Simulation summary

AlSb (P-421m), carriers: holes, per-atom: 0.1
functional: GGA-PBEsol
superconducting temperature with 0.1 holes per atom: 15.6 K
superconducting temperature by anisotropic theory with 0.1 holes per atom: 15.6 K
electron-phonon coupling λ with 0.1 holes per atom: 1.80
logarithmic mean energy of the phonons that couple with 0.1 holes per atom: 7.9 meV

B2AsP (No. 160), carriers: holes, per-atom: 0.1
functional: GGA-PBEsol
superconducting temperature with 0.1 holes per atom: 1.4 K
superconducting temperature by anisotropic theory with 0.1 holes per atom: 1.3 K
electron-phonon coupling λ with 0.1 holes per atom: 0.38
logarithmic mean energy of the phonons that couple with 0.1 holes per atom: 47.9 meV